PET-OMAD-S+D3(BJ) (machine-learned potential) predicts that trigonal Ga₄TeSe₃ (P3̄m1) (P3̄m1 configuration, 17% heteroatomic pairs) has a K0 of 38 GPa.
PET-OMat-S (machine-learned potential) gives monoclinic Al₃InO₆ (Cm) ((100) in-plane biaxial strain of -0.75%) an E_strained − E_unstrained of 1.054 meV atom⁻¹ and a mean biaxial stress (tension positive) of -2.103 GPa.
r²SCAN predicts that Ga5AlP3As3 (Cm) (remark: doubtful: it includes the strain energy of another functional's geometry) has a ΔHf of -0.51 eV/atom.
GGA-PBEsol predicts that PtNiSi2 (P21) has an average volume per atom of 13.4 Å^3/atom.
LDA predicts that wurtzite aluminum antimonide (P6₃mc) has a ΔHf of -0.15 eV/atom. In experiments on AlSb (cubic, F-43m), the formation enthalpy is -50.2 kJ/mol, or -0.26 eV/atom (298 K).
GGA-PBE gives cubic TiHfBaEuO₆ (F4̄3m) a theoretical bandgap energy of 0.00 eV.
PET-OMat-S (machine-learned potential) gives ZrNbBSi (R3m) a lowest optical phonon frequency at Γ (imaginary shown as negative) of 170.2 1/cm.
B3LYP predicts that rhombohedral Al₇P₃As₂Sb₂ (R3m) ((0001) plane strained biaxially by -4.5%, remaining dimensions unchanged) has a theoretical bandgap energy of 0.91 eV.
GGA-PBE gives hexagonal Sn₃CrSm (P6₃/mmc) an average volume per atom of 24.0 Å^3/atom.
GGA-PBE predicts that orthorhombic Sn₄AuPdSb₄ (C222) (ε = +2.4% along [010], all other strain components zero) has a uniaxial stress σ (positive in tension) of 1.897 GPa.
MACE-MPA-0 (machine-learned potential) predicts that orthorhombic CuMg₂O₃ (Immm) has an average volume per atom of 9.6 Å^3/atom.
GGA-PBEsol predicts that a two-dimensional structure of VHfS₄ has a magnetization M of 0.17 μ_B/atom.
GGA-PBEsol gives orthorhombic Ni₂CoSi₆ (Immm) ((001) in-plane biaxial strain of -1%) an electronic DOS in a window of about ±0.2 eV centered on the Fermi energy of 0.134 states/eV per atom.
GGA-PBEsol predicts that tetragonal ZrHfN₂ (P4/mmm) has a lowest optical phonon frequency at Γ (imaginary shown as negative) of 177.3 1/cm.
LDA predicts that orthorhombic Ta₃SbO₁₀ (Pmm2) has a hole eff. mass (directional harmonic avg.) of 1.912 m_e.
GGA-PBEsol gives SrHfRu2Ge2 (Pmn21) a theoretical bandgap energy of 0.00 eV.